First-principles data

crystal  symmetry  case  theory  mean screening shift of Ti 2p3/2 [eV]
TiTcH  P4/mmm  element: Ti  r2SCAN  0.16